Relaxed structures from a DFT study of these cases:
- H2 adsorbed on amorphous WO3 with 4.1 OH per nm² (a model of tungsten's native oxide), carrying the product of O-H* + Mo(NtBu)2(NMe2)2 → O-Mo(NtBu)2(NMe2)* + HNMe2
- the reaction Mo(NtBu)2(NMe2)* + H2 → MoH(NtBu)2* + HNMe2 on amorphous WO3 with 4.1 OH per nm² (a model of tungsten's native oxide), carrying the product of O-H* + Mo(NtBu)2(NMe2)2 → O-Mo(NtBu)2(NMe2)* + HNMe2
- the reaction Mo(NtBu)2(NMe2)* + H2 → MoH(NtBu)(NHtBu)(NMe2)* on amorphous WO3 with 4.1 OH per nm² (a model of tungsten's native oxide), carrying the product of O-H* + Mo(NtBu)2(NMe2)2 → O-Mo(NtBu)2(NMe2)* + HNMe2

They can include metastable forms and reference structures, such as a clean host or a free molecule. Learned potentials proposed many of the starting structures, and made any amorphous part.

A slab (C10H29MoN3O75W24), relaxed in r2SCAN+rVV10 with the first 41 atoms held:
142
Lattice="13 0 0 -6.5 11.2583 0 0 0 30" pbc="T T F"
O 9.265 6.312 6
O 4.03 7.802 6.834
O 5.083 1.396 6.901
O 6.802 7.093 6.995
W 8.525 6.497 7.505
O 9.619 2.319 7.848
W 5.19 7.299 7.954
O -4.59 11.031 8.09
O 8.461 4.839 8.161
O -3.351 7.589 8.39
W 5.209 1.922 8.495
O -0.436 8.037 8.541
O 4.078 3.421 8.591
O 6.772 2.964 8.651
O 0 2.267 8.779
O 4.562 5.848 8.786
O 1.914 5.646 9.039
W 8.707 3.062 9.056
O 5.324 8.605 9.173
O 6.236 0.538 9.312
O -2.498 9.727 9.434
O 3.776 1.086 9.534
O 7.17 6.813 9.628
W -1.751 8.041 9.59
W 3.143 4.679 9.686
W -3.952 10.958 9.659
O -5.116 9.355 10.006
O -2.032 6.262 10.066
O 8.383 1.628 10.191
O 9.856 3.882 10.182
O 2.038 3.284 10.321
W 0.402 2.379 10.408
O 1.269 0.734 10.642
W 6.707 8.163 10.662
O -0.513 4.042 10.75
W 7.045 0.512 11.014
O 11.819 1.503 11.228
O 2.555 7.682 11.188
O 1.342 10.29 11.179
O 3.686 5.254 11.291
O -0.996 8.367 11.286
O 5.692 9.838 11.32
W -1.934 4.934 11.454
O 5.283 7.297 11.639
O 5.378 0.179 11.743
O -3.501 10.415 11.778
O 9.237 5.733 12.041
O 7.757 7.893 12.2
W 5.126 11.236 12.23
O -1.009 6.109 12.446
W 3.576 7.034 12.365
O 7.241 1.671 12.509
O 3.266 1.716 12.615
O 3.476 10.951 12.732
O 10.629 3.739 12.776
W 3.883 0.168 12.945
O 0.654 2.821 12.856
W -0.731 8.159 13.18
O 2.374 5.982 13.41
W 8.729 6.805 13.373
O -2.713 7.674 13.45
O 0.985 8.667 13.391
O 3.57 8.445 13.581
O -1.397 9.695 13.656
O 6.126 11.212 13.678
O 4.657 5.874 14.105
O 7.243 5.889 14.061
O 5.311 0.92 14.236
W 6.804 1.901 14.325
O 8.622 2.89 14.323
O 7.948 -0.001 14.428
O 6.08 3.481 14.384
W 0.731 3.235 14.539
W 2.416 9.767 14.456
O -3.742 10.952 14.506
O 10.928 1.753 14.663
W 10.151 3.707 14.705
O 9.682 5.451 14.658
O 2.589 3.475 14.793
O -0.919 4.029 14.798
O -0.577 7.162 14.851
O 8.207 8.226 14.853
W 3.077 5.337 15.092
H -1.402 6.702 15.071
H 0.447 5.82 15.245
O 1.075 5.072 15.411
O 3.973 10.456 15.351
O 0.422 1.763 15.511
W 6.072 5.484 15.496
W -4.677 9.84 15.6
W 11.756 0.511 15.673
O 1.834 9.031 15.901
O 2.802 6.727 16.138
O 6.687 10.475 16.124
O 7.127 1.797 16.22
O 4.458 4.681 16.191
O 6.081 6.971 16.315
H 7.603 1.043 16.585
O 10.121 3.486 16.554
H 7.321 3.56 16.638
O 7.195 4.533 16.625
O -3.769 9.667 17.025
H -0.396 10.44 17.015
H 10.532 2.757 17.061
H -1.818 8.219 17.132
O 11.323 1.077 17.234
H -0.3 4.131 17.532
H 2.196 3.648 17.619
Mo 1.683 7.623 17.683
N 0.052 8.636 18.023
C 0.019 10.082 17.97
C -1.273 8.051 18.069
H 5.455 9.093 18.133
H 1.027 10.484 18.095
H -1.205 6.98 18.245
N 1.241 6.094 18.388
C -0.257 4.205 18.62
N 2.945 8.412 18.604
C 2.23 3.9 18.68
H 4.994 6.694 18.744
H -0.617 10.478 18.772
H 3.193 4.365 18.89
H -1.87 8.515 18.864
H -0.359 3.202 19.041
H -1.104 4.807 18.952
H 4.635 10.412 18.989
C 1.072 4.833 19.059
C 5.061 9.415 19.099
H 2.153 2.968 19.244
C 4 8.422 19.587
C 4.613 7.025 19.712
H 5.886 9.46 19.813
H 3.864 6.312 20.058
H 5.44 7.036 20.426
C 1.059 5.08 20.572
H 0.273 5.791 20.83
H 2.966 9.87 20.827
H 2.014 5.485 20.906
C 3.407 8.877 20.924
H 0.873 4.143 21.101
H 2.63 8.183 21.249
H 4.188 8.913 21.686

A slab (C10H29MoN3O75W24), relaxed in r2SCAN+rVV10 with the first 41 atoms held:
142
Lattice="13 0 0 -6.5 11.2583 0 0 0 30" pbc="T T F"
O 9.265 6.312 6
O 4.03 7.802 6.834
O 5.083 1.396 6.901
O 6.802 7.093 6.995
W 8.525 6.497 7.505
O 9.619 2.319 7.848
W 5.19 7.299 7.954
O -4.59 11.031 8.09
O 8.461 4.839 8.161
O -3.351 7.589 8.39
W 5.209 1.922 8.495
O -0.436 8.037 8.541
O 4.078 3.421 8.591
O 6.772 2.964 8.651
O 0 2.267 8.779
O 4.562 5.848 8.786
O 1.914 5.646 9.039
W 8.707 3.062 9.056
O 5.324 8.605 9.173
O 6.236 0.538 9.312
O -2.498 9.727 9.434
O 3.776 1.086 9.534
O 7.17 6.813 9.628
W -1.751 8.041 9.59
W 3.143 4.679 9.686
W -3.952 10.958 9.659
O -5.116 9.355 10.006
O -2.032 6.262 10.066
O 8.383 1.628 10.191
O 9.856 3.882 10.182
O 2.038 3.284 10.321
W 0.402 2.379 10.408
O 1.269 0.734 10.642
W 6.707 8.163 10.662
O -0.513 4.042 10.75
W 7.045 0.512 11.014
O 11.819 1.503 11.228
O 2.555 7.682 11.188
O 1.342 10.29 11.179
O 3.686 5.254 11.291
O -0.996 8.367 11.286
O 5.692 9.839 11.319
W -1.934 4.934 11.453
O 5.283 7.297 11.639
O 5.378 0.178 11.743
O -3.501 10.414 11.777
O 9.237 5.734 12.042
O 7.757 7.894 12.201
W 5.126 11.236 12.23
O -1.009 6.109 12.446
W 3.576 7.034 12.365
O 7.239 1.673 12.508
O 3.265 1.716 12.612
O 3.477 10.95 12.734
O 10.628 3.739 12.774
W 3.882 0.169 12.944
O 0.655 2.821 12.852
W -0.731 8.16 13.179
O 2.374 5.983 13.411
W 8.729 6.806 13.373
O -2.712 7.674 13.45
O 0.985 8.669 13.39
O 3.57 8.445 13.581
O -1.398 9.695 13.656
O 6.127 11.212 13.677
O 4.657 5.876 14.107
O 7.242 5.891 14.063
O 5.309 0.922 14.234
W 6.803 1.903 14.324
O 8.622 2.89 14.324
O 7.947 0.002 14.425
O 6.079 3.483 14.385
W 0.733 3.236 14.535
W 2.415 9.77 14.453
O -3.743 10.953 14.505
O 10.93 1.753 14.66
W 10.151 3.707 14.704
O 9.682 5.451 14.658
O 2.59 3.476 14.79
O -0.918 4.029 14.794
O -0.575 7.161 14.85
O 8.21 8.226 14.855
W 3.076 5.338 15.093
H -1.401 6.703 15.072
H 0.446 5.819 15.245
O 1.075 5.071 15.411
O 3.972 10.459 15.352
O 0.425 1.763 15.507
W 6.072 5.486 15.497
W -4.676 9.841 15.6
W 11.757 0.512 15.671
O 1.832 9.034 15.899
O 2.799 6.727 16.141
O 6.687 10.475 16.123
O 7.125 1.796 16.219
O 4.457 4.682 16.192
O 6.081 6.972 16.317
H 7.601 1.042 16.583
O 10.124 3.486 16.553
H 7.32 3.562 16.641
O 7.193 4.534 16.628
O -3.769 9.674 17.026
H -0.431 10.419 16.983
H 10.536 2.758 17.06
H -1.842 8.193 17.107
O 11.326 1.081 17.232
H -0.299 4.126 17.532
H 2.199 3.651 17.619
Mo 1.669 7.622 17.678
C -0.024 10.067 17.943
C -1.294 8.023 18.042
N 0.024 8.621 17.999
H 0.979 10.479 18.078
H -1.216 6.951 18.209
H 5.42 9.161 18.176
N 1.236 6.093 18.387
C -0.257 4.199 18.62
N 2.916 8.427 18.607
C 2.231 3.903 18.681
H 4.994 6.746 18.744
H -0.672 10.457 18.738
H -1.895 8.474 18.842
H 3.193 4.371 18.891
H -0.356 3.196 19.041
H -1.106 4.798 18.952
H 4.563 10.453 19.036
C 1.07 4.832 19.059
C 5.007 9.463 19.14
H 2.157 2.971 19.245
C 3.959 8.443 19.601
C 4.598 7.056 19.712
H 5.822 9.515 19.866
H 3.858 6.324 20.039
H 5.416 7.071 20.435
C 1.055 5.08 20.572
H 0.268 5.79 20.829
H 2.01 5.486 20.906
C 3.344 8.867 20.938
H 2.885 9.852 20.852
H 0.87 4.143 21.102
H 2.577 8.153 21.245
H 4.117 8.906 21.709

A slab (C10H31MoN3O75W24), relaxed in r2SCAN+rVV10 with the first 41 atoms held:
144
Lattice="13 0 0 -6.5 11.2583 0 0 0 30" pbc="T T F"
O 9.265 6.312 6
O 4.03 7.802 6.834
O 5.083 1.396 6.901
O 6.802 7.093 6.995
W 8.525 6.497 7.505
O 9.619 2.319 7.848
W 5.19 7.299 7.954
O -4.59 11.031 8.09
O 8.461 4.839 8.161
O -3.351 7.589 8.39
W 5.209 1.922 8.495
O -0.436 8.037 8.541
O 4.078 3.421 8.591
O 6.772 2.964 8.651
O 0 2.267 8.779
O 4.562 5.848 8.786
O 1.914 5.646 9.039
W 8.707 3.062 9.056
O 5.324 8.605 9.173
O 6.236 0.538 9.312
O -2.498 9.727 9.434
O 3.776 1.086 9.534
O 7.17 6.813 9.628
W -1.751 8.041 9.59
W 3.143 4.679 9.686
W -3.952 10.958 9.659
O -5.116 9.355 10.006
O -2.032 6.262 10.066
O 8.383 1.628 10.191
O 9.856 3.882 10.182
O 2.038 3.284 10.321
W 0.402 2.379 10.408
O 1.269 0.734 10.642
W 6.707 8.163 10.662
O -0.513 4.042 10.75
W 7.045 0.512 11.014
O 11.819 1.503 11.228
O 2.555 7.682 11.188
O 1.342 10.29 11.179
O 3.686 5.254 11.291
O -0.996 8.367 11.286
O 5.69 9.836 11.32
W -1.935 4.932 11.451
O 5.282 7.296 11.638
O 5.379 0.181 11.746
O -3.499 10.415 11.781
O 9.229 5.722 12.038
O 7.75 7.893 12.204
W 5.125 11.236 12.229
O -1.009 6.108 12.435
W 3.575 7.036 12.368
O 7.254 1.658 12.519
O 3.269 1.711 12.63
O 3.477 10.958 12.733
O 10.633 3.737 12.777
O 0.664 2.828 12.853
W 3.888 0.162 12.95
W -0.728 8.161 13.176
O 2.377 5.993 13.426
W 8.73 6.802 13.365
O -2.722 7.685 13.412
O 0.985 8.669 13.408
O 3.576 8.448 13.582
O -1.396 9.694 13.668
O 6.13 11.217 13.675
O 4.662 5.884 14.116
O 7.247 5.891 14.068
O 5.317 0.916 14.247
W 6.813 1.891 14.332
O 8.631 2.895 14.33
O 6.092 3.473 14.383
W 0.742 3.239 14.536
W 2.423 9.759 14.476
O -3.731 10.943 14.516
O 1.457 11.255 14.459
O 10.933 1.757 14.667
W 10.16 3.711 14.704
O 9.701 5.46 14.654
O 2.595 3.476 14.802
O -0.911 4.032 14.796
O -0.614 7.127 14.81
O 8.226 8.216 14.867
H -1.423 6.614 14.97
W 3.086 5.341 15.105
H 0.454 5.82 15.258
O 1.081 5.071 15.421
O 3.992 10.455 15.355
O 0.434 1.764 15.505
W 6.079 5.48 15.503
W -4.661 9.83 15.611
W 11.77 0.512 15.665
O 1.865 9.017 15.92
O 6.703 10.472 16.117
O 7.146 1.809 16.232
O 4.478 4.657 16.183
O 2.816 6.69 16.193
O 6.068 6.963 16.333
H 7.733 1.126 16.571
O 10.14 3.492 16.558
H 7.338 3.557 16.627
O 7.213 4.531 16.622
H -0.891 9.98 16.558
O -3.752 9.662 17.038
H 10.558 2.766 17.06
H -2.158 7.853 17.086
O 11.349 1.072 17.233
C -0.404 9.74 17.511
H 2.355 3.647 17.6
H -0.178 3.874 17.647
H 4.074 7.965 17.617
N -0.192 8.306 17.614
H 0.546 10.272 17.559
Mo 1.58 7.54 17.793
H -1.273 6.529 17.879
C -1.436 7.602 17.87
N 3.362 8.24 18.291
H 5.564 9.768 18.262
H -1.051 10.094 18.32
N 1.185 5.994 18.431
C 2.426 3.925 18.653
C -0.087 3.959 18.732
H 3.336 4.507 18.797
H -1.879 7.921 18.821
H 3.38 10.892 18.797
H 5.951 8.19 18.961
H -0.97 4.477 19.11
C 1.194 4.717 19.1
C 5.445 9.14 19.146
H -0.065 2.953 19.156
H 2.496 3.003 19.233
H 1.42 8.202 19.322
C 3.963 8.913 19.451
C 3.278 10.262 19.683
H 2.216 10.12 19.897
H 5.937 9.637 19.984
H 4.322 7.077 20.541
H 3.73 10.785 20.53
C 1.252 4.981 20.608
C 3.835 8.041 20.703
H 2.183 5.481 20.87
H 0.418 5.613 20.916
H 2.785 7.863 20.94
H 1.193 4.033 21.146
H 4.304 8.529 21.56
